Calculated properties

trigonal SbTeCl (space group P3m1), neutral Te-on-Cl antisite defect (Te_Cl), 27-atom cell, chemical potentials of the pure elements
functional: PET-OMat-S+D3(BJ) (machine-learned potential)
E_form: 1.61 eV

monoclinic Sn₂Si₄C₃Ge₃ (space group Pm), neutral Si-on-Sn antisite defect (Si_Sn) (next to 1 C), 24-atom cell, chemical potentials of the pure elements
functional: AM05
remark: doubtful: it includes the strain energy of another functional's geometry
E_form: -0.81 eV

tetragonal La₂Au₄Ga₃Si (space group P-4m2), neutral La-on-Ga antisite defect (La_Ga) (4-fold site), 30-atom cell, chemical potentials of the pure elements
functional: PET-MAD-S 1.6 (machine-learned potential)
E_form: 1.44 eV

orthorhombic Ca₅Zn₂Al (space group Fmmm), neutral Al-on-Zn antisite defect (Al_Zn), 32-atom cell, chemical potentials of the pure elements
functional: PET-OMat-S (machine-learned potential)
E_form: 0.18 eV

orthorhombic H₂HgNCl (space group Pmma), neutral N monovacancy (V_N), 40-atom cell, chemical potentials of the pure elements
functional: rVV10
E_form: 2.66 eV

trigonal ordered Ta₀.₅Nb₀.₅Co₄Al (space group P3m1), neutral Al monovacancy (V_Al) (next to 3 Al, 12 Co and 1 Ta), 36-atom cell, chemical potentials of the pure elements
functional: DFT (PBEsol)
E_form: 2.81 eV

tetragonal BaMg₃La₂ (space group P4/mmm), neutral O interstitial defect (Oᵢ), 24-atom cell, chemical potentials of the pure elements
functional: MACE-MPA-0 (machine-learned potential)
E_form: -4.88 eV

hexagonal Mg₃Ir₂PtIn₃ (space group P-62m), neutral Pt-on-Ir antisite defect (Pt_Ir), 27-atom cell, chemical potentials of the pure elements
functional: PET-OMAD-S (machine-learned potential)
E_form: -0.79 eV

MgLaZn2In (space group I-4m2), neutral Zn-on-Mg antisite, 25-atom cell, from the pure elements
functional: DFT (PBEsol)
E_form: 0.01 eV

trigonal ordered Hf₀.₈Zr₀.₂S₀.₄Se₁.₆ (space group P3m1), neutral Zr interstitial (Zrᵢ), 45-atom cell, chemical potentials of the pure elements
functional: r2SCAN+D3(BJ)
E_form: -1.05 eV

CsK2YbP2O8 (space group P-3m1), neutral Yb-on-K antisite, 28-atom cell, from the pure elements
functional: DFT (PBEsol)
remark: doubtful: the result may have an error that comes from the set-up or the analysis
E_form: -4.31 eV

tetragonal Ta₂Pd₉Zn (space group P4/mmm), neutral Ta monovacancy (V_Ta), 24-atom cell, chemical potentials of the pure elements
functional: HSE06 hybrid DFT
remark: doubtful: it includes the strain energy of another functional's geometry
E_form: 3.19 eV

orthorhombic FeSb₄ (space group C222₁), neutral N interstitial defect (Nᵢ), Fe-rich limit, 30-atom supercell
functional: r2SCAN meta-GGA
E_form: 1.88 eV

V2CuAl (space group P4/mmm), neutral Al-on-Cu antisite, 32-atom cell, from the pure elements
functional: HSE06 hybrid DFT
remark: doubtful: it includes the strain energy of another functional's geometry
E_form: -0.95 eV

trigonal ordered Ge₁.₇₅Si₀.₂₅C (space group P3m1), neutral Si-on-Ge antisite defect (Si_Ge) (site 3 of 7), 36-atom cell, chemical potentials of the pure elements
functional: r2SCAN meta-GGA
E_form: -0.64 eV

RhPdIn2 (space group P4/mmm), neutral C interstitial, 32-atom cell, from the pure elements
functional: r2SCAN+SOC
remark: doubtful: it includes the strain energy of another functional's geometry
E_form: 3.40 eV